DFT results

| crystal | case | functional | remark | result |
|---|---|---|---|---|
| an isolated pair of neutral Ge and Ag atoms | lowest electronic state found, spin-unrestricted | scalar-relativistic Hartree-Fock | unlike r2SCAN's | net number of unpaired spins (1.6 Å apart) 3; net number of unpaired spins (1.8 Å apart) 3; net number of unpaired spins (2 Å apart) 3; net number of unpaired spins (2.2 Å apart) 3 |
| isolated neutral Kr–Rh atom pair | spin-polarized (unrestricted), lowest state found | scalar-relativistic Hartree-Fock | unlike r2SCAN's | net number of unpaired spins (0.35 Å apart) 3; net number of unpaired spins (2.2 Å apart) 3; net number of unpaired spins (2.4 Å apart) 3 |
| an isolated pair of neutral Zn and Ta atoms | lowest electronic state found, spin-unrestricted | scalar-relativistic LDA | unlike r2SCAN's | net number of unpaired spins (0.9 Å apart) 3; net number of unpaired spins (2.2 Å apart) 3; net number of unpaired spins (2.4 Å apart) 3; net number of unpaired spins (2.6 Å apart) 3 |
| isolated neutral Ta–Bi atom pair | spin-polarized (unrestricted), lowest state found | scalar-relativistic LDA | unlike r2SCAN's | net number of unpaired spins (2 Å apart) 0.00; net number of unpaired spins (2.2 Å apart) 0.00; net number of unpaired spins (2.4 Å apart) 0.00 |
| an isolated pair of neutral W and Tl atoms | lowest electronic state found, spin-unrestricted | scalar-relativistic r²SCAN | - | net number of unpaired spins (1.1 Å apart) 3; net number of unpaired spins (1.2 Å apart) 3; net number of unpaired spins (1.3 Å apart) 3; net number of unpaired spins (1.4 Å apart) 3; net number of unpaired spins (2 Å apart) 5; net number of unpaired spins (2.4 Å apart) 5 |
| isolated neutral Ca–Pb atom pair | spin-polarized (unrestricted), lowest state found | scalar-relativistic r²SCAN | spin-contaminated, so the true ground state's may differ | net number of unpaired spins (2.4 Å apart) 2; net number of unpaired spins (2.6 Å apart) 2 |
| isolated neutral I–Cs atom pair | spin-polarized (unrestricted), lowest state found | scalar-relativistic Hartree-Fock | unlike r2SCAN's | net number of unpaired spins (0.6 Å apart) 4; net number of unpaired spins (0.8 Å apart) 6 |
| isolated neutral Be–Br atom pair | spin-polarized (unrestricted), lowest state found | scalar-relativistic r²SCAN | - | net number of unpaired spins (1.4 Å apart) 1; net number of unpaired spins (1.5 Å apart) 1; net number of unpaired spins (1.6 Å apart) 1 |